DFT results

According to TASK on r²SCAN+rVV10 geometries, the bottom Pt(111) / wurtzite Al0.67Sc0.33N (0001) / top W(110) capacitor at short circuit (8 cation planes thick, ordered alloy with zigzag chains of the rarer cation, fcc Pt and bcc W strained to fit the film, abrupt single-domain model, polarized away from the top interface) (remark: the same calculation in HSE06 missed its lab check; an electrode reconstructed) has a Φn (P pointing away from the interface) of 1.36 eV, an n-type Schottky barrier with polarisation pointing towards the interface of 2.71 eV, a Schottky barrier for holes ΦBp (P away from the contact) of 2.69 eV and a hole Schottky barrier height with polarization pointing toward the interface of 1.33 eV.
At the RPBE on r²SCAN+rVV10 geometries level, a wurtzite Al0.75Y0.25N(0001) thin-film capacitor with its top and bottom Mo(110) electrodes shorted together (8 layers of cations, ordered alloy, minority-cation zigzag chains, bcc Mo electrode at the film's in-plane lattice constant, monodomain) (remark: the same calculation in HSE06 missed its lab check; the electrode is strained by up to 5.1%; an interface reacted) shows a Φn (P pointing away from the interface) of 0.64 eV, an n-type Schottky barrier with polarisation pointing towards the interface of 1.33 eV, a Schottky barrier for holes ΦBp (P away from the contact) of 2.22 eV and a hole Schottky barrier height with polarization pointing toward the interface of 1.53 eV.
According to r²SCAN+rVV10, (001)-oriented polar orthorhombic Hf0.5Zr0.5O2 (space group Pca2_1) between short-circuited titanium-terminated TiN(111) electrodes (8 cation planes thick, ordered alloy, rock-salt TiN strained to fit the film, single domain, polarization counted from cubic fluorite, with Si in place of all the outermost cations at its top interface, polarized away from the top interface) (remark: the same calculation in HSE06 missed its lab check; an interface reacted; the film became distorted at an interface) has a Φn (P pointing away from the interface) of 1.53 eV, an n-type Schottky barrier with polarisation pointing towards the interface of 0.33 eV, a Schottky barrier for holes ΦBp (P away from the contact) of 3.08 eV and a hole Schottky barrier height with polarization pointing toward the interface of 4.28 eV.
According to r²SCAN+rVV10, a polar o-phase (Pca21) ZrO2(001) capacitor with LaO-terminated LaNiO3(001) top and bottom electrodes shorted together (film of 8 cation planes, cubic perovskite LaNiO3 strained to match the film, sharp interfaces with a single domain, polarization referenced to cubic fluorite) (remark: the same calculation in HSE06 missed its lab check; the electrode is strained by up to 5.7%; an electrode reconstructed) has a Φn (P pointing away from the interface) of 2.71 eV, an n-type Schottky barrier with polarisation pointing towards the interface of 2.34 eV, a Schottky barrier for holes ΦBp (P away from the contact) of 1.66 eV and a hole Schottky barrier height with polarization pointing toward the interface of 2.03 eV.
At the TASK on r²SCAN+rVV10 geometries level, (001)-oriented tetragonal P4mm BaTiO3 sandwiched between SrO-terminated SrRuO3(001) (bottom) and Au(001) (top), with the electrodes shorted (N = 17 cation planes, TiO2 termination, cubic-perovskite SrRuO3 and fcc Au strained into registry with the film, abrupt monodomain model, down-polarized) (remark: the same calculation in HSE06 missed its lab check; sensitive to the k-mesh; a band edge is near the Fermi level in r2SCAN+rVV10, so carriers may spill into the film) shows a Φn (P pointing away from the interface) of 0.29 eV, an n-type Schottky barrier with polarisation pointing towards the interface of 0.27 eV, a Schottky barrier for holes ΦBp (P away from the contact) of 2.33 eV and a hole Schottky barrier height with polarization pointing toward the interface of 2.36 eV.
According to HSE06 band edges on the r²SCAN+rVV10 line-up, a wurtzite Al0.67Sc0.33N(0001) thin-film capacitor with its top and bottom Pt(111) electrodes shorted together (8 cation planes thick, ordered alloy with zigzag chains of the rarer cation, fcc Pt strained to fit the film, abrupt single-domain model, with Ga in place of all the outermost cations at its top interface, polarized toward the top interface) (remark: this method missed its lab check) has a Φn (P pointing away from the interface) of 2.13 eV, an n-type Schottky barrier with polarisation pointing towards the interface of 2.63 eV, a Schottky barrier for holes ΦBp (P away from the contact) of 2.08 eV and a hole Schottky barrier height with polarization pointing toward the interface of 1.58 eV.
At the LDA on r²SCAN+rVV10 geometries level, a wurtzite ZnO(0001) thin-film capacitor with its top and bottom Ag(111) electrodes shorted together (tFE = 8 cation layers, Ag (FCC) strained to match the FE, single domain, abrupt metal/FE interfaces) (remark: the same calculation in HSE06 missed its lab check; sensitive to the k-mesh; a band edge is near the Fermi level in r2SCAN+rVV10, so carriers may spill into the film) shows a Φn (P pointing away from the interface) of -0.24 eV, an n-type Schottky barrier with polarisation pointing towards the interface of -0.54 eV, a Schottky barrier for holes ΦBp (P away from the contact) of 1.00 eV and a hole Schottky barrier height with polarization pointing toward the interface of 1.29 eV.
According to RPBE on r²SCAN+rVV10 geometries, a shorted capacitor of monoclinic (P21/c) HfO2 (001) between Ta-ended TaN(111) electrodes (8 cation planes thick, clamped to the polar phase's lattice, twofold axis a along the polar phase's long axis, rock-salt TaN strained to fit the film, abrupt single-domain model) (remark: the same calculation in HSE06 missed its lab check) has an electron injection barrier (average of top and bottom contacts) of 0.60 eV and a two-interface average hole barrier Φh of 3.62 eV.
At the TASK on r²SCAN+rVV10 geometries level, a shorted capacitor of polar (Pca21) Hf0.5Zr0.5O2 (001) on Ti-ended TiN(111) and under W(110) (8 cation planes thick, ordered alloy, rock-salt TiN and bcc W strained to fit the film, abrupt single-domain model, polarization counted from cubic fluorite, polarized away from the top interface) (remark: the same calculation in HSE06 missed its lab check; the film became distorted at an interface) shows an n-type Schottky barrier with polarisation pointing towards the interface of 0.53 eV.
According to HSE06 band edges on the r²SCAN+rVV10 line-up, a shorted capacitor of polar (Pca21) Hf0.5Zr0.5O2 (001) between Mo(110) electrodes (8 cation planes thick, ordered alloy, bcc Mo strained to fit the film, abrupt single-domain model, polarization counted from cubic fluorite, with Nb in place of the metal of the electrode's first plane at its top interface, polarized toward the top interface) (remark: this method missed its lab check) has a Φn (P pointing away from the interface) of 1.98 eV, an n-type Schottky barrier with polarisation pointing towards the interface of 1.60 eV, a Schottky barrier for holes ΦBp (P away from the contact) of 3.80 eV and a hole Schottky barrier height with polarization pointing toward the interface of 4.17 eV.
At the HSE06 band edges on the r²SCAN+rVV10 line-up level, a shorted SrRuO3(001)/PbTiO3(001)/SrRuO3(001) MFM stack (tetragonal P4mm ferroelectric, RuO2 electrode termination) (17 cation planes, terminated by PbO, cubic perovskite SrRuO3 electrode lattice-matched to the film by strain, abrupt single-domain supercell, the film's outermost cations at the top interface exchanged entirely for Ca, polarized away from that Ca-substituted interface) (remark: this method missed its lab check; sensitive to spin; a band edge is near the Fermi level in r2SCAN+rVV10, so carriers may spill into the film) shows a Φn (P pointing away from the interface) of 2.01 eV, an n-type Schottky barrier with polarisation pointing towards the interface of 0.59 eV, a Schottky barrier for holes ΦBp (P away from the contact) of 0.85 eV and a hole Schottky barrier height with polarization pointing toward the interface of 2.27 eV.
At the PBEsol with a finer k-mesh on r²SCAN+rVV10 geometries level, the short-circuited Ti(0001)/Pca2_1-ZrO2(001)/Ti(0001) heterostructure (8 cation layers thick, hcp Ti strained to match the film, abrupt interfaces, single domain, polarization relative to cubic fluorite) (remark: the same calculation in HSE06 missed its lab check; the film became distorted at an interface) shows a Φn (P pointing away from the interface) of 0.66 eV and an n-type Schottky barrier with polarisation pointing towards the interface of 0.36 eV.
At the HSE06 band edges on the r²SCAN+rVV10 line-up level, a wurtzite AlN(0001) thin-film capacitor with its top and bottom Pt(111) electrodes shorted together (8 cation planes thick, fcc Pt strained to fit the film, abrupt single-domain model, with 1 N added for each outermost cation at its top interface, polarized toward the top interface) (remark: this method missed its lab check; an electrode reconstructed) shows a Φn (P pointing away from the interface) of 3.52 eV, an n-type Schottky barrier with polarisation pointing towards the interface of 2.39 eV, a Schottky barrier for holes ΦBp (P away from the contact) of 2.11 eV and a hole Schottky barrier height with polarization pointing toward the interface of 3.25 eV.
At the HSE06 band edges on the r²SCAN+rVV10 line-up level, a shorted capacitor of wurtzite Al0.75Y0.25N (0001) between Hf-ended HfN(111) electrodes (8 cation planes thick, ordered alloy with zigzag chains of the rarer cation, rock-salt HfN strained to fit the film, abrupt single-domain model) (remark: this method missed its lab check) shows a Φn (P pointing away from the interface) of 0.71 eV, an n-type Schottky barrier with polarisation pointing towards the interface of 1.21 eV, a Schottky barrier for holes ΦBp (P away from the contact) of 3.33 eV and a hole Schottky barrier height with polarization pointing toward the interface of 2.83 eV.
According to r²SCAN+rVV10, a short-circuited RuAl(110)/Hf0.5Zr0.5O2(001)/RuAl(110) capacitor with a ferroelectric Pca2_1 film (8 cation planes, ordered alloy, strained CsCl-type RuAl (film lattice), abrupt monodomain, P vs cubic fluorite, +1/2 F per outermost cation at the top interface, P toward the top interface) (remark: the same calculation in HSE06 missed its lab check) has a Φn (P pointing away from the interface) of 1.69 eV, an n-type Schottky barrier with polarisation pointing towards the interface of 2.18 eV, a Schottky barrier for holes ΦBp (P away from the contact) of 2.91 eV and a hole Schottky barrier height with polarization pointing toward the interface of 2.43 eV.
At the TASK on r²SCAN+rVV10 geometries level, a shorted capacitor of polar (Pca21) Hf0.5Zr0.5O2 (001) between W(110) electrodes (8 cation planes thick, ordered alloy, bcc W strained to fit the film, abrupt single-domain model, polarization counted from cubic fluorite, with Sc in place of all the outermost cations and 1/2 O removed for each outermost cation at its top interface, polarized away from the top interface) (remark: the same calculation in HSE06 missed its lab check) shows a Φn (P pointing away from the interface) of 2.75 eV, an n-type Schottky barrier with polarisation pointing towards the interface of 2.40 eV, a Schottky barrier for holes ΦBp (P away from the contact) of 2.60 eV and a hole Schottky barrier height with polarization pointing toward the interface of 2.95 eV.
According to PBEsol on r²SCAN+rVV10 geometries, (001)-oriented polar orthorhombic Hf0.5Zr0.5O2 (space group Pca2_1) between short-circuited tantalum-terminated TaN(111) electrodes (t = 8 cation layers, ordered alloy, B1 TaN strain-matched to the film, abrupt monodomain model, P = 0 for cubic fluorite, 1/2 excess H per outermost cation at the top interface, P pointing from bottom to top) (remark: the same calculation in HSE06 missed its lab check; an electrode reconstructed) has a Φn (P pointing away from the interface) of 0.84 eV, an n-type Schottky barrier with polarisation pointing towards the interface of 0.87 eV, a Schottky barrier for holes ΦBp (P away from the contact) of 3.23 eV and a hole Schottky barrier height with polarization pointing toward the interface of 3.20 eV.